Calculated properties

ZnSr2AsP [Cmc21] by r2SCAN+rVV10 -> stiffness coefficient c44 26.5 GPa, stiffness coefficient c55 39.6 GPa, stiffness coefficient c66 39.9 GPa
Rb3PS4 (rubidium tetrathiophosphate) [Pnma] by r2SCAN+rVV10 shifted to the HSE06 gap -> index of refraction for a-polarized light (589 nm) 1.97, nb(589 nm) 1.98, refractive index for 589 nm light polarised parallel to the c-axis 1.97
AgY2O4 [I4/mmm] by r2SCAN -> ΔHf -2.70 eV atom⁻¹
Cu4PtPd7 [P-1] by r2SCAN -> volume 13.9 Å³ per atom
ScLa2K3Se6 [C2/m] by r2SCAN+rVV10 shifted to the HSE06 gap -> absorption threshold for vertical transitions at α = 1 μm⁻¹ 3.25 eV, calculated absorption edge offset above Eg 0.49 eV, absorption threshold for vertical transitions at α = 10 μm⁻¹ 3.38 eV, linear absorption coefficient (direct transitions, 589 nm) 0.00 per μm, ideal solar cell efficiency for a 0.5 μm thick absorber with direct absorption only 2.2 %
Ti2I3Br3 [P-62m] by r2SCAN+U+rVV10 shifted to the HSE06 gap -> long-wavelength index of refraction 2.19, electronic dielectric constant 4.80, real part of the complex refractive index at 589 nm 2.38, static electronic birefringence 0.135, Δn(589 nm) 0.166, absorption threshold for vertical transitions at α = 1 μm⁻¹ 2.37 eV
V4Mo [R-3m] by r2SCAN -> unscreened plasma frequency 5.20 eV, √⟨v_F²⟩ 3.42 ×10⁵ m/s, ρ0λ product 6.87 ×10⁻¹⁶ Ω m², minimum plasma frequency 4.69 eV, maximum plasma frequency 5.44 eV, electrical resistivity times electron mean free path (ρ·λ) for transport along the best axis 6.05 ×10⁻¹⁶ Ω m²
Ni5GeSb [P4/mmm] by r2SCAN -> (ρλ)_max (worst transport axis) 15.4 ×10⁻¹⁶ Ω m²
CsOCN [Ima2] by r2SCAN shifted to the HSE06 gap -> index of refraction for a-polarized light (589 nm) 1.51, nb(589 nm) 1.66, refractive index for 589 nm light polarised parallel to the c-axis 1.67
NbTiO4 [P21/c] by r2SCAN+U shifted to the HSE06 gap -> long-wavelength index of refraction 2.50, electronic dielectric constant 6.26, real part of the complex refractive index at 589 nm 3.11, static electronic birefringence 0.298, Δn(589 nm) 1.016, absorption threshold for vertical transitions at α = 1 μm⁻¹ 1.32 eV
RuLaGe2Si [I4mm] by r2SCAN -> interband ε2 at 3 eV 15, interband ε2 at 5 eV 9.9
PdNi4Hf [F-43m] by r2SCAN -> σ_abs/V for a small spherical nanoparticle in water at λ = 400–700 nm 17 μm²/μm³, σ_abs/V for a small spherical nanoparticle in water at λ = 700–1350 nm 3.4 μm²/μm³